crystal & case & theory & remark & result \\
\hline
methylated amorphous SiO2 (a model of SiOCH), with 2.8 Si-CH3 and 1.4 OH per nm² & reaction OH* + PhPO3H2 → C6H6O3P* + H2O (PhPO3H2 = phenylphosphonic acid), 1.45 nm² cell & optB88-vdW//r²SCAN+rVV10 & not checked against measurements; one patch of a glass that a learned potential made; the slab may have a lower form & reaction energy from the separated reactants to the adsorbed products -0.94 eV; reaction energy from the separated reactants to the separated products -0.44 eV; ΔE$_r$ for non-interacting reactants going to non-interacting products, with the surface annealed -0.63 eV; energy required to desorb the gaseous product 0.50 eV \\
amorphous HfO2 with 6.7 OH per nm² & reaction [C4H10O3P]H* + HfI4 → [C4H10O3P]HfI3* + HI at a full inhibitor layer of butylphosphonic acid (bound by BuPO3H2 + OH* → PC4H10O3* + H2O; 3.3 per nm²), 1.19 nm² cell, gas at 10 Pa & transition-state theory on rev-vdW-DF2//r²SCAN+rVV10 & not checked against measurements; from a constrained structure, not a true saddle; one patch of a glass that a learned potential made; the top may be a constrained point on the way into the layer; with estimated vibrations & decadic logarithm of the reverse reaction rate constant, k in s⁻¹, at 250 °C 7.8 \\